Calculated properties

TlO3Cl (space group R3m), neutral Cl antisite on the Tl site (Cl_Tl), 35-atom host supercell, chemical potentials taken from the elemental phases by DFT (LDA) (remark: doubtful: it includes the strain energy of another functional's geometry) => formation energy 3.8 eV
Th3P4-type Pa3As4, Ge atom occupying an As lattice site (Ge_As), 1 in every 16 substituted by DFT (r2SCAN) => unit-cell parameter a 8.565 angstrom, average distance from the impurity site to the 9 nearest atoms 3.049 angstrom, ΔV/V (per-atom volumes) 0.092 %
ZnHfN2 (space group R-3m), (10-10) surface, 9.5 Å film by hybrid DFT (HSE06) => calculated energy gap 0.0 eV
BaSr3O8 (space group Pmm2) by AM05 => conduction-band effective mass 1.83 m0
Na2CdSiS4 (space group I-42m) by AM05 => volume per atom 21 Å3/atom
Ti2RhN (space group R-3m), C atom occupying a N lattice site (C_N), 1 in every 7 substituted by DFT-PBEsol => substitution energy 1.9 eV
SrAgBiSe3(010) (space group P2_1/m), film 4.2 angstroms in thickness by PET-MAD-S 1.6 (machine-learned potential) => surface energy γ 0.4 J m⁻²
Cr3Si (space group Pm-3n), Pd atom occupying a Si lattice site (Pd_Si), 1 in every 8 substituted by DFT-PBEsol => substitution energy 2.4 eV